Computed values

Q: What does r2SCAN+rVV10 give for a 2-atom W cluster on bare rutile TiO2(110) (remark: depends on the slab's thickness; this method missed its lab check; reactions weren't searched for, so a lower one may exist)?
A: The energy of a form that breaks surface bonds, relative to the lowest intact form is -0.63 eV.

Task: estimate the r2SCAN+rVV10 result for a 6-atom cobalt cluster adsorbed on the α-cristobalite SiO₂(101) surface bearing 2.4 trimethylsiloxy and 2.4 OH groups per nm² (remark: this method missed its lab check; reactions weren't searched for, so a lower one may exist).
Answer: energy of a form that breaks surface bonds, relative to the lowest intact form -1.97 eV

Task: estimate the DFT (PBEsol) result for a cluster of 5 Pd atoms on the clean (100) surface of distorted cubic TaN (remark: a soft, vacancy-free slab, unlike the real crystal; the same calculation in r2SCAN+rVV10 missed its lab check; reactions weren't searched for, so a lower one may exist).
Answer: energy of a form that breaks surface bonds, relative to the lowest intact form -0.19 eV